| crystal | symmetry | functional | remark | ΔE_f [eV/atom] |
|---|---|---|---|---|
| rhombohedral W₂CTa | R3̄m | SCAN | doubtful: it includes the strain energy of another functional's geometry | 0.10 |